Task: estimate the r²SCAN result for a Si dangling bond (backed by three N) with added H near the interface of Si3N4 on the polar faces of Al0.25Ga0.75N (5.1 Å into the amorphous Si3N4 from interface 2, the N face, (000-1), of Al0.25Ga0.75N against Si3N4) (remark: one site in one model; a lower structure may be missing; not checked against measurements).
Answer: BE w.r.t. free H atom (positive = bound, midgap E_F in Al0.25Ga0.75N) 4.02 eV and H removal energy referenced to the free atom at E_F = E_v + E_g of Al0.25Ga0.75N (positive if bound) 3.77 eV

Task: estimate the HISS result for N on O's site with added H near the interface of amorphous Al2O3 on amorphous InGaZnO4 (0.2 Å into the amorphous InGaZnO4 from interface 1) (remark: one site in one model; includes a wider rearrangement of the stack; not checked against measurements).
Answer: energy released on binding a free H atom, with the defect in charge state +2 both before and after 2.89 eV

Task: estimate the HSE06 result for an O vacancy with added H near the interface of amorphous HfO2 on amorphous SiO2 (5.5 Å into the amorphous HfO2 from interface 1) (remark: one site in one model; a lower structure may be missing; the passivant doesn't stay bonded at the defect; not checked against measurements).
Answer: energy released on binding a free H atom, with the defect in charge state +2 both before and after 1.84 eV, E_bind of H (isolated-atom reference, positive = stable against loss of the atom), E_F at the amorphous HfO2 VBM 5.84 eV and binding energy with respect to atomic H (positive = exothermic binding) at E_F = E_V + E_g/2 of amorphous HfO2 3.06 eV

Q: What does HSE06 give for C_O-H complex near the a-SiO2/a-InGaZnO4 interface (in the amorphous SiO2, 1.2 Å away from interface 1) (remark: one site in one model; includes a wider rearrangement of the stack; an unsure charge correction; the passivant doesn't stay bonded at the defect; the defect moves or rebonds away from this site; not checked against measurements)?
A: The energy released on binding a free H atom, with the defect in charge state +4 both before and after is 2.21 eV.